DFT results

| Crystal | Symmetry | Theory | Lowest optical phonon at the zone centre (negative if imaginary) [cm⁻¹] |
|---|---|---|---|
| VMnN | I41md | PET-OMat-S (machine-learned potential) | 135.3 |